Q: What does HISS give for an unsaturated bond on three-coordinate Si (nearest neighbors Ge, O and Si) near the boundary between SiO2 and the (001) face of Si0.5Ge0.5 strained to the lattice parameter of Si (0.7 Å into the Si0.5Ge0.5 from interface 2, total charge -1, reaction: Si-H + H in a bond of the channel → bare Si + H2) (remark: one path at one site in one model; the bonds that change differ from those named; the products have a lower arrangement; the same calculation in HSE06 missed its lab check)?
A: The energy of the final state relative to the neutral dangling bond alone, H2 in the gas and an electron at the conduction edge of Si0.5Ge0.5 is 0.74 eV.